{"compound": "Ti2CN", "space_group": "I41/amd", "system": "H trapped at a vacancy of N, H next to 6 Ti", "method": "r2SCAN", "d_min(H-Ti) [angstrom]": 2.25, "distance from H to the nearest ideal N lattice site (vacant) [angstrom]": 0.00}
{"compound": "TiSi", "space_group": "Pnma, No. 62", "system": "H bound to the Si vacancy, H in 3-fold Ti coordination", "method": "r2SCAN", "d_min(H-Ti) [angstrom]": 1.86, "distance from H to the nearest ideal Si lattice site (vacant) [angstrom]": 1.08}
{"compound": "Ti", "space_group": "P63/mmc", "system": "H migration by the interstitial mechanism, at the highest saddle for diffusion in three dimensions, H next to 3 Ti", "method": "r2SCAN", "d_min(H-Ti) [angstrom]": 1.77, "H offset from the nearest ideal Ti position [angstrom]": 1.62, "hydrogen hopping distance [angstrom]": 1.83}
{"compound": "Ti2N", "space_group": "P42/mnm", "system": "H trapped at a vacancy of Ti, H next to 3 Ti and 1 N", "method": "r2SCAN", "d_min(H-Ti) [angstrom]": 1.84, "d_min(H-N) [angstrom]": 2.35, "H distance to the closest unrelaxed Ti site (occupied sites only) [angstrom]": 1.74, "distance from H to the nearest Ti vacancy [angstrom]": 1.8}